When beta-Ca$_3$N$_2$ is calculated with r²SCAN, the Ca-site V$_{zz}$ is 6.33 ×10²¹ V/m², the asymmetry parameter η of the Ca EFG tensor is 0.48, the absolute value of the nuclear quadrupole coupling constant of calcium is 6.24 MHz, the max. NQR freq. (Ca) is 1.31 MHz, the N-site V$_{zz}$ is 0.98 ×10²¹ V/m² and the asymmetry parameter η of the N EFG tensor is 0.00.
When MnGdFrSe$_3$ in Cmcm, orthorhombic is calculated with r²SCAN+rVV10, the Mn-site V$_{zz}$ is -3.46 ×10²¹ V/m², the asymmetry parameter η of the Mn EFG tensor is 0.28, the absolute value of the nuclear quadrupole coupling constant of manganese is 27.6 MHz and the max. NQR freq. (Mn) is 8.15 MHz.